| compound | system | theory | remark | areal number density of film Al to electrode N contacts [per nm²] | shortest contact distance between film Al and electrode N atoms [Å] | average Al(film)–N(electrode) contact distance [Å] | areal number density of film Al to electrode Nb contacts [per nm²] | shortest contact distance between film Al and electrode Nb atoms [Å] | average Al(film)–Nb(electrode) contact distance [Å] |
|---|---|---|---|---|---|---|---|---|---|
| wurtzite-type Al0.86B0.14N(0001) capacitor with N-terminated NbN(111) electrodes at zero bias | 8 cation planes thick, ordered alloy with zigzag chains of the rarer cation, rock-salt NbN strained to fit the film, single domain, at the interface that the polarization points toward | r²SCAN+rVV10 | not checked against measurements; an electrode reconstructed; an interface reacted; the film reconstructed here | 12.6 | 1.84 | 1.99 | 12.6 | 2.82 | 3.18 |